crystal & system & method & remark & highest H vibrational frequency in the harmonic approximation [cm⁻¹] & Bader charge of the hydrogen atom [e] \\
\hline
H_O in low-density a-InGaZnO₄ (5.53 g/cm³) & q = -1, H–Ga = 1.55 Å, nearest O at 2.60 Å from H & r2SCAN & a learned potential made the glass; this method's wavenumbers just missed their lab check & 1940 & -0.39 \\
H_O (one H on an O site) in amorphous In-Ga-Zn oxide with In:Ga:Zn = 1:4:1 & H attached to both Ga (1.62 Å) and Zn (1.76 Å), 2.64 Å from the closest O, charge state q = +1 & r2SCAN & a learned potential made the glass; this method's wavenumbers just missed their lab check & 1774 & -0.47 \\
H_O (one H on an O site) in amorphous In-Ga-Zn oxide with In:Ga:Zn = 3:2:1 & H attached to both Ga (1.63 Å) and Zn (1.83 Å), 2.59 Å from the closest O, charge state q = -1 & r2SCAN & a learned potential made the glass; this method's wavenumbers just missed their lab check & 1639 & -0.44 \\
hydrogen interstitial (H_i) in amorphous Ga-Zn oxide with Ga:Zn = 1:1 & q = -1, H–Zn = 1.59 Å, nearest O at 2.61 Å from H & r2SCAN & a learned potential made the glass; this method's wavenumbers just missed their lab check & 1654 & -0.43 \\
interstitial H in a non-crystalline In-Ga-Zn mixed oxide (In:Ga:Zn = 10:1:1 by moles of metal) & q = -1, H–Ga = 1.63 Å, nearest O at 2.56 Å from H & r2SCAN & a learned potential made the glass; this method's wavenumbers just missed their lab check & 1617 & -0.46 \\
hydrogen interstitial (H_i) in amorphous In-Si oxide with In:Si = 5:1 & q = -1, H–In = 1.70 Å, nearest O at 2.22 Å from H & r2SCAN & a learned potential made the glass; this method's wavenumbers just missed their lab check & 1856 & -0.33 \\
hydrogen interstitial (H_i) in amorphous In-Zn oxide with In:Zn = 1:2 & charge -1, with H bonded to Zn at 1.57 Å, In at 1.91 Å, Zn at 2.12 Å, and 2.28 Å from the nearest O & r2SCAN & a learned potential made the glass; this method's wavenumbers just missed their lab check & 1888 & -0.42 \\
O vacancy holding one H in amorphous In-Zn oxide (In:Zn = 5:1) & defect charge -1, H bridging two In at 1.81 and 2.00 Å, H to nearest O 2.56 Å & r2SCAN & a learned potential made the glass; this method's wavenumbers just missed their lab check & 1602 & -0.44 \\